Simulation summary

DFT-r2SCAN run on α-manganese monoarsenide (P63/mmc) finished: maximum magnetic moment on an individual atom = 3.72 μ_B, magnetization = 1.23 T, magnitude of the spin polarisation P at the Fermi energy = 7 %, FM stabilisation energy against the most favourable competing order = 71 meV per magnetic atom [measured: ordered moment 3.5 μB (NiAs type, powder, for Mn, 130 K, magnetic form factor extrapolated to zero scattering vector, neutron diffraction), saturation magnetisation 0.842 T (298 K)]